Simulation summary

mTASK run on SiI3At (Pmn21), at 2 GPa finished: calculated E_gap = 3.19 eV
r²SCAN run on CoAg (R-3m) finished: calculated E_gap = 0.00 eV
r²SCAN run on SbGaO3 (Cm) finished: calculated E_gap = 3.08 eV
HSE06 run on AgAuNiSn (P3m1), at 5 gigapascals finished: calculated E_gap = 0.00 eV
sX-LDA run on Na2AgTl3S6 (C2/m), ε_biax = +1.5% in the (001) plane finished: calculated E_gap = 0.75 eV
vdW-DF3-opt2 run on PdAg2F5 (C2/m) finished: calculated E_gap = 0.00 eV
r2SCAN+D3(BJ) run on ZrTiS4 (C2/m) finished: calculated E_gap = 0.56 eV
DD-PBE0 run on Li2Ti7Nb6O30 (P3), uniaxially strained by -4.5% along [1-100] finished: calculated E_gap = 4.16 eV
GW (G₀W₀@HSE06) run on C4H11NO2S (Pmn21) finished: calculated E_gap = 9.37 eV
r2SCAN+rVV10 run on Nb3MoAs6 (Cm), at 12 gigapascals finished: calculated E_gap = 0.00 eV
HSE06 run on NaHg2GaSe3S (Cm) finished: calculated E_gap = 1.23 eV
SCAN0 run on Zn4SSeTe2 (P-4m2) finished: calculated E_gap = 2.81 eV
GGA-PBEsol run on Cr3PtAu4 (P2/m), +2.4% [100] uniaxial strain, lateral dimensions fixed finished: calculated E_gap = 0.00 eV
GGA-PBEsol run on NbVRu3Ge2 (R3m) finished: calculated E_gap = 0.00 eV
r2SCANh run on BaHfSn2O6 (P4mm) finished: calculated E_gap = 3.86 eV
HSE06 run on CuCo3Ni2 (Amm2) finished: calculated E_gap = 0.00 eV
BLYP run on Sn3Cd3Se5Te (P4mm) finished: calculated E_gap = 0.00 eV
WC run on Co3Pd (P-6m2), lattice parameters set to Co3Ni values finished: calculated E_gap = 0.00 eV
MN12-SX run on Zn5Se4Te (R3m) finished: calculated E_gap = 1.39 eV
GGA-PBEsol run on ZnPbO3 (R32) finished: calculated E_gap = 0.00 eV
HSE06 run on Co4CuIn (F-43m) finished: calculated E_gap = 0.00 eV
HSE12 run on KAgO2 (Pmmm), ε_biax = -1% in the (001) plane finished: calculated E_gap = 2.85 eV
HSE06+D3(BJ) run on C10H6Br6N2O2 (P-1) finished: calculated E_gap = 3.01 eV
B1WC run on delafossite YCuO2 (R-3m), ε_biax = +2.4% in the (10-10) plane finished: calculated E_gap = 3.74 eV [lab value: unstrained YCuO2 (phase not stated): optical gap = 3.5 eV]
r²SCAN run on AgAlTe2 (Pna21) finished: calculated E_gap = 1.81 eV [lab value: AgAlTe2 (chalcopyrite, I-42d): band gap = 2.27 eV (300 K)]
LDA run on hexagonal W2N3, +3.6% [0001] uniaxial strain, lateral dimensions fixed finished: calculated E_gap = 0.00 eV
HSE06+D3(BJ) run on TaNbSe (P4mm), P4mm atomic arrangement with 54% mixed pairs finished: calculated E_gap = 0.00 eV
rev-vdW-DF2 run on LaNi2Ga (P63/mmc) finished: calculated E_gap = 0.00 eV
B3LYP run on In5Ga3P4As4 (Cm), ε_biax = +1.5% in the (010) plane finished: calculated E_gap = 1.04 eV
DD-RSH-CAM run on CO2 (C2221) finished: calculated E_gap = 11.92 eV
ωB97X run on IrAuS4 (P2/m), ε_biax = +0.75% in the (001) plane finished: calculated E_gap = 5.56 eV
mBEEF run on Ti5Pb3 (P63/mcm), uniaxially strained by +2.4% along [0001] finished: calculated E_gap = 0.00 eV